According to r2SCAN, Ag4Zn15Al (space group P4/mmm) has a C_abs/V of a small sphere in water (400–700 nm) of 8.6 μm²/μm³ and a C_abs/V of a small sphere in water (700–1350 nm) of 1.1 μm²/μm³. According to r2SCAN+rVV10, C15H16IN3O5 (space group P-1) has an average net Bader charge per C atom of 0.38 e, an average net Bader charge per H atom of 0.11 e, an average net Bader charge per O atom of -1.18 e, an average net Bader charge per N atom of -0.49 e and an average net Bader charge per I atom of 0.01 e. According to HSE06, Tl2SiSe3 (space group P-1) has a computed Eg of 2.04 eV. When Tl2SiSe3 (phase not stated) is measured, the band gap is 2.1 eV. At the r2SCAN+U level, Cr2(PO4)3 (space group P21/c) shows a computed Eg of 0.00 eV. At the r2SCAN level, PtCuGa (space group P3m1) shows an average net Bader charge per Pt atom of -0.79 e, an average net Bader charge per Cu atom of 0.19 e and an average net Bader charge per Ga atom of 0.60 e. At the r2SCAN level, SrHf4(PO4)6 (space group R-3) shows a distance to the convex hull of 0.0 meV atom⁻¹, a cohesive energy of the solid of 6.37 eV/atom, a ρ of 4.48 g/cm³ and a formation enthalpy with spin-orbit coupling of -3.059 eV/atom. At the r2SCAN+U level, Fr2MnF6 (space group Fm-3m) shows a hole effective density of states (Nv) at 300 K of 2.7e+20 cm⁻³, a VB1–VB2 splitting in the spin channel of the VBM of 0.00 eV and a depth of the opposite-spin valence-band top below the VBM of 0.50 eV. At the r2SCAN level, Pt2GaSn (space group P21/m) shows a Re εr at 633 nm wavelength of -6.0 and an ε2 at 633 nm of 12.